Simulation summary

compound & symmetry & system & theory & remark & ΔH$_{f}$ [eV/atom] & expt. \\
\hline
Sn2HfF8 & C2/m & - & HSE06 & doubtful: it includes the strain energy of another functional's geometry & -3.05 & - \\
Ra2Sn & Fm-3m & - & SCAN+rVV10 & - & -0.56 & - \\
Mg7InSn2 & I4/mmm & - & r2SCAN & - & -0.15 & - \\
GaMg & Cmcm, orthorhombic & - & PET-MAD-S 1.6 (machine-learned potential) & - & -0.19 & GaMg (I41/a): formation enthalpy -26 kJ/mol (referred to solid Mg and solid Ga) \\
BaSI & C2/m, monoclinic & - & SOGGA & doubtful: it includes the strain energy of another functional's geometry & -1.70 & - \\
PdMoTa$_{2}$ & P4/mmm, tetragonal & - & PBEsol & - & -0.21 & - \\
Zr3Ta2AlC2 & P3m1 & - & r2SCAN+SOC & doubtful: it includes the strain energy of another functional's geometry & -0.56 & - \\
PtSbSe & Pmn2$_{1}$, orthorhombic & - & r2SCAN+D3(BJ) & - & -0.45 & - \\
RhRuCa$_{2}$O$_{6}$ & C2/m, monoclinic & - & r2SCAN & doubtful: it includes the strain energy of another functional's geometry & -2.00 & - \\
Sc$_{2}$Sr$_{2}$O$_{5}$ & C2/m, monoclinic & - & HSE06 & - & -3.26 & - \\
Y4ZnPdAu2Al8 & Cm & - & BEEF-vdW & doubtful: it includes the strain energy of another functional's geometry & -0.60 & - \\
TaHf$_{2}$S$_{3}$Te$_{3}$ & Cm, monoclinic & nanosheet, 1 layer thick & rMS-RPBEl & doubtful: it includes the strain energy of another functional's geometry & -0.99 & - \\
Al$_{3}$V$_{5}$ & I-4m2, tetragonal & - & r2SCAN & - & -0.21 & - \\
GaBiO$_{3}$ & Pnma, orthorhombic & - & PBEsol & - & -1.56 & - \\
Al$_{2}$AgAu$_{2}$La & P-3m1, trigonal & - & r2SCAN+SOC & doubtful: it includes the strain energy of another functional's geometry & -0.65 & - \\
perovskite OsNaO$_{3}$ & - & - & vdW-DF & doubtful: it includes the strain energy of another functional's geometry & -1.45 & - \\